Calculated properties

non-crystalline In-Zn oxide of metal composition In:Zn = 1:3, sample 2, generated by quenching, no defect introduced
functional: r2SCAN ΔSCF
remark: such values missed their lab check; a learned potential made the glass
offset of the average oxygen 1s minus indium 3d binding-energy difference from the crystalline In2O3 value: 0.03 eV
offset of the average oxygen 1s minus zinc 2p binding-energy difference from the crystalline ZnO value: -0.44 eV

InGaZnO4 (amorphous, quench rate = 3 K/ps), defects: none
functional: r2SCAN ΔSCF
remark: such values missed their lab check; a learned potential made the glass
change in the mean binding-energy difference O 1s less In 3d (relative to crystalline In2O3, highest of 7 quenched samples): 0.20 eV
1σ variation of the shift in mean ΔBE(O 1s − In 3d) across 7 quenched models: 0.07 eV
change in the mean binding-energy difference O 1s less Zn 2p (relative to crystalline ZnO, mean over 7 quenched samples): -0.33 eV
change in the mean binding-energy difference O 1s less Zn 2p (relative to crystalline ZnO, lowest of 7 quenched samples): -0.45 eV
change in the mean binding-energy difference O 1s less Zn 2p (relative to crystalline ZnO, highest of 7 quenched samples): -0.17 eV
1σ variation of the shift in mean ΔBE(O 1s − Zn 2p) across 7 quenched models: 0.1 eV

amorphous In-Ga-Zn oxide (In:Ga:Zn = 1:3:2), defect-free, quenched sample 5
functional: r2SCAN ΔSCF
remark: such values missed their lab check; a learned potential made the glass
offset of the average oxygen 1s minus indium 3d binding-energy difference from the crystalline In2O3 value: 0.26 eV
avg. O 1s − Ga 2p BE separation shift (sample minus β-Ga2O3 crystal): -0.21 eV
offset of the average oxygen 1s minus zinc 2p binding-energy difference from the crystalline ZnO value: -0.27 eV

amorphous In-Ga-Zn-O (In:Ga:Zn = 2:1:1), sample 3, generated by quenching, no defect introduced
functional: HSE06 ΔSCF on r2SCAN geometries
remark: such values missed their lab check; a learned potential made the glass
offset of the average oxygen 1s minus indium 3d binding-energy difference from the crystalline In2O3 value: -0.04 eV
avg. O 1s − Ga 2p BE separation shift (sample minus β-Ga2O3 crystal): -0.43 eV
offset of the average oxygen 1s minus zinc 2p binding-energy difference from the crystalline ZnO value: -0.49 eV